Calculated properties

[PBE] ErCoAuB₂ (I-4m2): density of states within about 0.2 eV of the Fermi level = 3.277 states/eV per atom, spin polarisation near the Fermi level = -82.55 %, largest spin moment on one atom = 2.579 μB
[LDA] A7 elemental antimony (remark: doubtful: the k-mesh, or the interpolation on it, may be too coarse): density of states within about 0.2 eV of the Fermi level = 0.076 states/eV per atom
[rSCAN] Nb₂W₂Mo (C2/m), -1% biaxial strain in the (001) plane: density of states within about 0.2 eV of the Fermi level = 0.492 states/eV per atom
[PBEsol] ZnSbAsO (P4/nmm), at 6 GPa: density of states within about 0.2 eV of the Fermi level = 0.106 states/eV per atom